CuMn2 (010) [#69] by DFT-r2SCAN → surface energy σ 1.54 J/m²
Ag2O6SbTa (001) [#12] by DFT-r2SCAN → surface energy σ 0.64 J/m²
Y2BC2H (110) [#62] by DFT-r2SCAN → surface energy σ 1.28 J/m²
As4CrV3Zr4 (113) [#123] by DFT-r2SCAN → surface energy σ 1.53 J/m²
Cu2S3Y2 (0001) [#166] by DFT-r2SCAN → surface energy σ 0.26 J/m²
Fe8MoTi3 (02-21) [#160] by DFT-r2SCAN → surface energy σ 2.71 J/m²
F7H8KN2Si (101) [#19] by DFT-r2SCAN → surface energy σ 0.29 J/m²
Cd3S2Se (13-3) [#9] by r2SCAN+rVV10 → surface energy σ 0.54 J/m²
MnO4Si (110) [#109] by DFT-r2SCAN → surface energy σ 1.32 J/m²
F6HfPb (110) [#67] by DFT-r2SCAN → surface energy σ 0.40 J/m²
Ta2MnB4 [Immm], (110) surface by DFT-r2SCAN → surface energy σ 2.72 J/m²
MgZrIrAl [F-43m], (100) surface by DFT-r2SCAN → surface energy σ 1.74 J/m²